formula  symmetry  system  theory  remark  result
MgScPt6  P4/mmm  -  WC  -  density of electronic states g(E) within roughly 0.4 eV on either side of the Fermi level 0.718 states/eV per atom
cubic CdO2  Pa-3  neutral lithium at an interstitial site, 24-atom cell  AM05  -  total magnetization of the cell 1 Bohr magnetons; largest local spin magnetic moment μ_spin 0.411 Bohr magnetons
1T-NbSe2  P-3m1  Ni substituting for Nb, 11.1% Ni  r²SCAN-L  -  density of electronic states g(E) within roughly 0.4 eV on either side of the Fermi level 0.538 states/eV per atom
YAl6  P4/nbm  neutral native yttrium interstitial, 28-atom cell  r²SCAN  -  maximum host-atom displacement 2.093 Å
InGa3P3As  Amm2  boron atom occupying a gallium lattice site (next to 1 As and 3 P), 1 in 12  r²SCAN  -  substitutional energy 1.58 eV
CuPS3  P4_2/mnm  antimony atom occupying a phosphorus lattice site, 1 in 8  r²SCAN  -  unit-cell parameter a 5.333 Å; c-axis lattice parameter 15.11 Å; mean dopant-site bond length (CN = 4) 2.376 Å; change in cell volume per atom 1.913 %
Sr4Pd4Au4As4BiSb3  I4mm  -  SevenNet-0 (machine-learned potential)  -  highest Γ-point phonon frequency of the simulation cell 175.3 cm⁻¹; mixing energy relative to SrPdAuAsSb and SrPdAuAsBi in the P4/nmm structure -4.368 meV/atom
B1 GaN  -  iridium atom occupying a gallium lattice site, 1 in 27  MACE-MPA-0+D3(BJ) (machine-learned potential)  -  substitutional energy 2.53 eV
NbVMo2F12  I4/mmm  -  MS1  not the ground state  density of electronic states g(E) within roughly 0.4 eV on either side of the Fermi level 0.282 states/eV per atom; electron spin polarization in an energy window around EF -17.57 %; largest local spin magnetic moment μ_spin 2.540 Bohr magnetons
La2SbSe  R-3m  -  SevenNet-0 (machine-learned potential)  -  Voigt–Reuss–Hill shear modulus 19.89 GPa; aggregate Young's modulus Y (VRH) 53.68 GPa; second-order elastic constant C11 87.23 GPa; second-order elastic constant C12 42.16 GPa; second-order elastic constant C13 51.02 GPa; second-order elastic constant C33 71.78 GPa
elpasolite-type K2LiFeF6  Fm-3m  chlorine atom occupying a fluorine lattice site, 1 in 24  HSE  -  substitutional energy 2.63 eV
CoPt  -  thin film exposing the (10-10) face, about 9 Å thick, with Pd for the outermost Pt  r²SCAN  -  magnetic moment per atom 1.19 μB/atom
Sc2RhGa8  Cmmm  -  GGA-PBEsol  -  density of electronic states g(E) within roughly 0.4 eV on either side of the Fermi level 0.325 states/eV per atom
Pd2Cu2Sn  C2/m  (010) surface, 8.0 Å film  MACE-MPA-0 (machine-learned potential)  -  surface formation energy 1.10 J m-2
cubic Ti2C  -  germanium atom occupying a titanium lattice site, 1 in 32  r²SCAN  -  substitutional energy 2.90 eV
AgHg2InS4  Cm  (010) surface plane, 6.2 Å film  r²SCAN  -  CBM depth below vacuum 4.07 eV